{"formula": "sulvanite VCu3S4", "sg": "P-43m", "xc": "r2SCAN+rVV10 with independent particles and HSE06's gap, where absorption reaches 1 per μm", "remark": "by direct transitions alone, 0.52 eV above the indirect gap", "photon energy at which absorption reaches 1 per μm [eV]": 2.55}
{"formula": "diarsenic triselenide", "sg": "R-3m", "xc": "r2SCAN+rVV10 with independent particles and HSE06's gap, where absorption reaches 1 per μm", "photon energy at which absorption reaches 1 per μm [eV]": 0.98}
{"formula": "SrSbS2F", "sg": "P2_1/m", "xc": "r2SCAN+rVV10 with independent particles and HSE06's gap, where absorption reaches 1 per μm", "photon energy at which absorption reaches 1 per μm [eV]": 0.78}
{"formula": "VCu2LiS4", "sg": "P-42m", "xc": "r2SCAN+rVV10 with independent particles and HSE06's gap, where absorption reaches 1 per μm", "remark": "by direct transitions alone, 0.70 eV above the indirect gap", "photon energy at which absorption reaches 1 per μm [eV]": 2.63}
{"formula": "NbNa3SeS3", "sg": "R3m", "xc": "an independent-particle absorption spectrum (r2SCAN+D3, shifted to HSE06's gap)", "photon energy at which absorption reaches 1 per μm [eV]": 2.58, "electronic permittivity by independent particles": 5.64, "spread of the onset of absorption between polarisations [eV]": 0.01, "calculated height of the onset of absorption above the band gap [eV]": 0.00}
{"formula": "AuKSe2", "sg": "P4/mbm", "xc": "r2SCAN+rVV10 with independent particles and r2SCAN+rVV10's gap, where absorption reaches 1 per μm", "remark": "by direct transitions alone, 0.57 eV above the indirect gap", "photon energy at which absorption reaches 1 per μm [eV]": 1.53}
{"formula": "carborundum", "sg": "P6_3/mmc", "xc": "r2SCAN+rVV10 with independent particles and HSE06's gap, where absorption reaches 1 per μm", "remark": "by direct transitions alone, 0.13 eV above the indirect gap", "photon energy at which absorption reaches 1 per μm [eV]": 1.84}
{"formula": "Hf2Ba3O7", "sg": "I4/mmm", "xc": "r2SCAN with independent particles and HSE06's gap, where absorption reaches 1 per μm", "remark": "by direct transitions alone, 0.16 eV above the indirect gap", "photon energy at which absorption reaches 1 per μm [eV]": 5.34}